Simulation summary

formula & symmetry & system & functional & ionization potential [eV] \\
\hline
cubic Pb$_{7}$SnTe$_{8}$(110) & Fm$\bar{3}$m & terminated by half a plane of Pb$_{4}$Te$_{4}$ over Pb$_{3}$SnTe$_{4}$, from the bulk band edges & r2SCAN+rVV10 & 4.3 \\
HgCdSeS & R3m & (11-20) surface, ending in HgCdSeS over HgCdSeS, from the bulk band edges & r2SCAN+rVV10 & 5.6 \\
tetragonal Nb$_{2}$RuPdSn$_{2}$(110) & I$\bar{4}$2d & terminated by Nb$_{2}$RuPdSn$_{2}$ over Nb$_{2}$RuPdSn$_{2}$, from the bulk band edges & DFT-HSE06 & 4.7 \\
monoclinic Ba(O$_{2}$)$_{2}$(010) & P2$_{1}$/c & terminated by O over O and Ba, from the bulk band edges & DFT-r2SCAN & 5.5 \\
monoclinic PdTe$_{2}$O$_{5}$(11$\bar{2}$) & C2/c & terminated by O over O and O, from the bulk band edges & r2SCAN+rVV10 & 4.5 \\
orthorhombic K$_{2}$VO$_{2}$F$_{3}$(001) & Pnma & terminated by K over F, from the bulk band edges & DFT-r2SCAN & 5.5 \\
Zn2TeS & Cm & (010) surface, ending in Zn2TeS over Zn2TeS, from the bulk band edges & DFT-r2SCAN & 5.4 \\
rhombohedral SnGe$_{7}$Te$_{8}$(01$\bar{1}$5) & R3m & terminated by 4 Te over 4 Ge, from the bulk band edges & DFT-HSE06 & 4.5 \\
triclinic BaAg$_{2}$GeSeS$_{3}$(11$\bar{1}$) & P1 & terminated by Ag over SeS, from the bulk band edges & r2SCAN+rVV10 & 4.7 \\
monoclinic Al$_{2}$V$_{4}$O$_{9}$(100) & C2/c & terminated by Al$_{2}$O$_{3}$ over O, from the bulk band edges & r2SCAN+U & 5.8 \\
cubic FeSe$_{2}$(110) & Pa$\bar{3}$ & terminated by half a plane of Se over FeSe and Se, from the bulk band edges & DFT-r2SCAN & 5.4 \\
KAuF6 & R-3m & (10-10) surface, ending in F over 2 F and KAu, from the bulk band edges & DFT-r2SCAN & 9.6 \\